HfZrO4 [Pc], Co on Hf's site, polar orthorhombic phase, Hf and Zr in alternate (001) planes, charge 0, spin 5/2, about C1 symmetry, nucleus: Co with 6 O at 1.96 to 2.09 Å, part of the defect and with the most spin by hybrid DFT (HSE06) (remark: transition-metal guests' couplings missed their lab check; a lower, rearranged state exists; the orbital term is left out, and may be large) → A_iso(⁵⁹Co) -145 MHz, ⁵⁹Co anisotropic HFCC T (A_∥ = a_iso + 2T) 35.6 MHz